{"compound": "a-InGaZnO4 (low density, 5.24 g/cc)", "system": "O atom (neighbours Zn at 1.96 Å (which has 4 O), Zn at 1.98 Å (4 O), In at 2.19 Å (6 O), In at 2.22 Å (4 O); 2.51 Å from the defect) at an O vacancy (charge 0; the missing O was bonded to 2 In and 1 Zn; nearest metals In at 1.6 Å, In at 1.7 Å, Zn at 2.2 Å, Ga at 3.2 Å and Zn at 3.3 Å)", "method": "LAK on r2SCAN geometries", "remark": "such values missed their lab check; a learned potential made the glass", "quadrupole coupling C_Q of ¹⁷O [MHz]": -1.92, "field-gradient asymmetry η": 0.71}